crystal & case & theory & remark & quadrupole coupling C_Q of ⁷¹Ga [MHz] \\
\hline
amorphous 2:3:1 indium-gallium-zinc oxide & Ga atom (bonded to 4 O; to 5 O without the defect; 2.41 Å from the defect) at an O vacancy (charge 0; the missing O was bonded to 1 In and 2 Ga; nearest metals Ga at 1.5 Å, In at 1.9 Å, Ga at 2.4 Å, Ga at 3.3 Å and Ga at 3.7 Å) & LAK on r2SCAN geometries & such values missed their lab check; a learned potential made the glass & -18.9 \\